Compound & Symmetry & Theory & Remark & Result \\
\hline
Zr$_6$MnBi$_2$ & P$\bar{6}$2m, no. 189 & r2SCAN meta-GGA & - & ratio of the second-greatest to the greatest of the three principal plasma energies 0.36; share of sunlight that a flat surface absorbs 46 %; transmittance of daylight through a film 10 nm thick 25 %; plasmonic quality −ε1/ε2 at 633 nm 0.00; reflectance at 633 nm 53 %; contrast of the reflectance between polarisations at 633 nm 3 points \\
V4W3Al & Pmmm & r2SCAN meta-GGA & - & ratio of the second-greatest to the greatest of the three principal plasma energies 0.74; share of sunlight that a flat surface absorbs 37 %; transmittance of daylight through a film 10 nm thick 18 %; plasmonic quality −ε1/ε2 at 633 nm 0.15; reflectance at 633 nm 60 %; contrast of the reflectance between polarisations at 633 nm 4 points \\
ditungsten trinitride (W$_2$N$_3$) & Cm, no. 8 & r2SCAN meta-GGA & only rough, in a semimetal & ratio of the second-greatest to the greatest of the three principal plasma energies 0.87 \\
Sc$_3$NiSn$_2$ & Pnma, no. 62 & r2SCAN+rVV10 & - & ratio of the second-greatest to the greatest of the three principal plasma energies 0.82; share of sunlight that a flat surface absorbs 49 %; transmittance of daylight through a film 10 nm thick 29 %; plasmonic quality −ε1/ε2 at 1064 nm 0.00; reflectance at 1064 nm 58 %; contrast of the reflectance between polarisations at 1064 nm 11 points \\
1T-hafnium ditelluride & P$\bar{3}$m1, no. 164 & r2SCAN+rVV10 & only rough, in a semimetal & ratio of the second-greatest to the greatest of the three principal plasma energies 1 \\
Pr$_3$Nd$_2$N$_4$ & P$\bar{3}$m1, no. 164 & r2SCAN meta-GGA & - & ratio of the second-greatest to the greatest of the three principal plasma energies 1; share of sunlight that a flat surface absorbs 62 %; transmittance of daylight through a film 10 nm thick 69 %; plasmonic quality −ε1/ε2 at 633 nm 0.00; reflectance at 633 nm 16 %; contrast of the reflectance between polarisations at 633 nm 4 points \\
Mg7Pt2Au2 & I4/mmm & r2SCAN meta-GGA & - & ratio of the second-greatest to the greatest of the three principal plasma energies 1; share of sunlight that a flat surface absorbs 23 %; transmittance of daylight through a film 10 nm thick 29 %; plasmonic quality −ε1/ε2 at 633 nm 1.10; reflectance at 633 nm 75 %; contrast of the reflectance between polarisations at 633 nm 8 points \\
La$_4$In$_2$O & I4/mmm, no. 139 & r2SCAN meta-GGA & - & ratio of the second-greatest to the greatest of the three principal plasma energies 0.85; share of sunlight that a flat surface absorbs 48 %; transmittance of daylight through a film 10 nm thick 34 %; plasmonic quality −ε1/ε2 at 633 nm 0.05; reflectance at 633 nm 50 %; contrast of the reflectance between polarisations at 633 nm 3 points \\
Ti$_4$AsN$_3$ & P6$_3$/mmc, no. 194 & r2SCAN meta-GGA & - & ratio of the second-greatest to the greatest of the three principal plasma energies 0.96; share of sunlight that a flat surface absorbs 34 %; transmittance of daylight through a film 10 nm thick 28 %; plasmonic quality −ε1/ε2 at 633 nm 0.722; reflectance at 633 nm 69 %; contrast of the reflectance between polarisations at 633 nm 5 points \\
HfGe & Pnma, no. 62 & r2SCAN+rVV10 & - & ratio of the second-greatest to the greatest of the three principal plasma energies 0.98; share of sunlight that a flat surface absorbs 45 %; transmittance of daylight through a film 10 nm thick 25 %; plasmonic quality −ε1/ε2 at 633 nm 0.00; reflectance at 633 nm 51 %; contrast of the reflectance between polarisations at 633 nm 6 points \\
orthorhombic dicobalt silicide & - & r2SCAN+rVV10 & - & ratio of the second-greatest to the greatest of the three principal plasma energies 0.75; share of sunlight that a flat surface absorbs 42 %; transmittance of daylight through a film 10 nm thick 23 %; plasmonic quality −ε1/ε2 at 633 nm 0.07; reflectance at 633 nm 58 %; contrast of the reflectance between polarisations at 633 nm 5 points \\
Hf4ZrC4 & P-1 & r2SCAN meta-GGA & - & ratio of the second-greatest to the greatest of the three principal plasma energies 0.84; share of sunlight that a flat surface absorbs 52 %; transmittance of daylight through a film 200 nm thick 0.00 %; plasmonic quality −ε1/ε2 at 555 nm 0.00; reflectance at 555 nm 43 %; contrast of the reflectance between polarisations at 555 nm 3 points \\